Computed values

Calculations on an isolated [001] nanowire with a diameter of 0.48 nm, made of copper dialuminide (CuAl₂) (I4/mcm) (modeled as a periodic Al₄Cu₂ cell of 6 atoms) with DFT (r2SCAN) (remark: not checked against measurements) yield an excess energy over the bulk crystal (0 K) of 1.144 eV/atom and an excess energy per nominal surface area (0 K) of 1.53 J/m². With RPBE on rescaled r²SCAN geometries, we obtain for an unsupported (110) film with a thickness of 2.28 nm, made of copper (Cu) (Fm3̄m) (18 monolayers) (remark: not checked against measurements) an excess energy over the bulk crystal (0 K) of 0.085 eV/atom and an excess energy per nominal surface area (0 K) of 1.29 J/m². With RPBE on rescaled PBEsol geometries, we obtain for an unsupported (112̄0) film with a thickness of 0.74 nm, made of cobalt metal (Co) (P6₃/mmc) (6 monolayers) (remark: not checked against measurements) an excess energy over the bulk crystal (0 K) of 0.403 eV/atom and an excess energy per nominal surface area (0 K) of 2.19 J/m². With DFT (r2SCAN), we obtain for an isolated [100] nanowire with a diameter of 0.65 nm, made of elemental tantalum (Ta) (Im3̄m) (6 atoms per unit cell) (remark: not checked against measurements) an excess energy over the bulk crystal (0 K) of 1.854 eV/atom and an excess energy per nominal surface area (0 K) of 2.65 J/m². With RPBE on rescaled r²SCAN geometries, we obtain for an unsupported (0001) film with a thickness of 1.71 nm, made of elemental ruthenium (Ru) (P6₃/mmc) (8 monolayers) (remark: not checked against measurements) an excess energy over the bulk crystal (0 K) of 0.244 eV/atom and an excess energy per nominal surface area (0 K) of 2.41 J/m². Calculations on a free-standing 0.46 nm thick (110) film of TiSi2 (Cmcm) (8 atomic layers, both faces Si-terminated and cut 0.40 Å above the next Si layer) with PBEsol on rescaled r²SCAN geometries (remark: not checked against measurements) yield an excess energy over the bulk crystal (0 K, surplus atoms referred to diamond Si) of 0.713 eV/atom and an excess energy per nominal surface area (0 K, surplus atoms referred to diamond Si) of 1.86 J/m². With DFT (r2SCAN), we obtain for an isolated [111] nanowire with a diameter of 0.77 nm, made of gold (Au) (Fm3̄m) (19 atoms per unit cell) (remark: not checked against measurements; partly reconstructed from the ideal cut) an excess energy over the bulk crystal (0 K) of 0.650 eV/atom and an excess energy per nominal surface area (0 K) of 1.14 J/m². With DFT (r2SCAN), we obtain for an unsupported (100) film with a thickness of 0.61 nm, made of scandium trialuminide (Al₃Sc) (Pm3̄m) (3 atomic planes thick, aluminum outermost on each side) (remark: not checked against measurements) an excess energy over the bulk crystal (0 K, surplus atoms referred to Al metal) of 0.492 eV/atom and an excess energy per nominal surface area (0 K, surplus atoms referred to Al metal) of 1.42 J/m². Calculations on an isolated [0001] nanowire with a diameter of 0.64 nm, made of osmium (Os) (P6₃/mmc) (10 atoms per unit cell) with RPBE on rescaled r²SCAN geometries (remark: not checked against measurements) yield an excess energy over the bulk crystal (0 K) of 1.993 eV/atom and an excess energy per nominal surface area (0 K) of 3.60 J/m². With DFT (r2SCAN), we obtain for an isolated [010] nanowire with a diameter of 0.58 nm, made of iridium monosilicide (IrSi) (Pnma) (modeled as a periodic Ir₃Si₃ cell of 6 atoms) (remark: not checked against measurements; magnetic here, unlike the bulk, perhaps spuriously) an excess energy over the bulk crystal (0 K) of 1.395 eV/atom and an excess energy per nominal surface area (0 K) of 2.27 J/m². With PBEsol on rescaled r²SCAN geometries, we obtain for a free-standing 1.3 nm thick (0001) film of TaN (P-6m2) (9 atomic layers, both faces Ta-terminated) (remark: not checked against measurements) an excess energy over the bulk crystal (0 K, surplus atoms referred to Ta metal) of 0.350 eV/atom and an excess energy per nominal surface area (0 K, surplus atoms referred to Ta metal) of 3.41 J/m². With DFT (r2SCAN), we obtain for an unsupported (100) film with a thickness of 0.88 nm, made of cobalt monosilicide (CoSi) (P2₁3) (16 atomic layers, both surfaces Co/Si-terminated and cleaved 0.87 Å above the next Co/Si layer) (remark: not checked against measurements; magnetic here, unlike the bulk, perhaps spuriously) an excess energy over the bulk crystal (0 K) of 0.301 eV/atom and an excess energy per nominal surface area (0 K) of 2.01 J/m².